DFT results

Compound, Space group, Case, Functional, Remark, Result
wurtzite GaN, P6₃mc, "defect pair of an oxygen atom occupying a nitrogen lattice site and an indium atom occupying a gallium lattice site (O_N–In_Ga), charge +1, atom: In with 3 N at 2.08 to 2.09 Å and 1 O at 2.17 Å, part of the defect", DFT-r2SCAN, -, ground-state partial charge on indium from Bader analysis 1.58 e
added In atom in a-Cu₅₀Zr₅₀, -, "relaxation started from the biggest holes in the network, averaged over sites", DFT-r2SCAN, a learned potential made the glass, QTAIM charge of In at the saddle point of the hop with the smallest migration barrier -0.84 e; Bader volume of In at the saddle point of the lowest-barrier hop 23.6 Å3; magnetic moment of In at the saddle point of the jump with the lowest migration barrier 0 Bohr magnetons; first-neighbor distance of In at the saddle of the hop with the lowest activation energy 2.58 Å